crystal	system	method	remark	result
α-cristobalite SiO2(101) with 4.9 single silanols per nm²	etch step (*O)3Si(OCH3) + H2O(g) → (*O)3Si(OH) + CH3OH(g) (H2O replacing OCH3), 1.63 nm² cell	HSE06-D3(BJ)//r2SCAN+rVV10	-	calculated electronic band gap of the thin slab prior to the step, with surface states included 7.31 eV; slab HOMO energy vs. vacuum before the reaction step -8.57 eV; slab conduction band minimum (CBM) including surface states, relative to vacuum, before reaction -1.26 eV; calculated thin-slab band gap including surface states at the transition state 7.21 eV; calculated electronic gap of the thin product slab (surface states included, no gas-phase products present) 7.56 eV; slab HOMO energy vs. vacuum after reaction, with any gas-phase product removed -8.96 eV
dimerized Si(100)-(2×1) with one NH2 at the same end of every dimer in the row and one H at the opposite end	etch step (*Si)2(*SiH)Si(NH2) + HF(g) + HF(g) → (*Si)2(*SiH)SiF + HF(g) + NH3(g) (HF replacing NH2, with a second HF as the proton's relay), supercell cross-section 1.18 nm²	HSE06-D3(BJ)//r2SCAN+rVV10	its k-points omit Γ, so the gap may be too wide	calculated electronic band gap of the thin slab prior to the step, with surface states included 1.96 eV; slab HOMO energy vs. vacuum before the reaction step -4.84 eV; slab conduction band minimum (CBM) including surface states, relative to vacuum, before reaction -2.87 eV; calculated electronic gap of the thin product slab (surface states included, no gas-phase products present) 1.99 eV; slab HOMO energy vs. vacuum after reaction, with any gas-phase product removed -5.05 eV; position of the slab's lowest empty electronic level after the step and loss of any gaseous product (vacuum level set to zero) -3.07 eV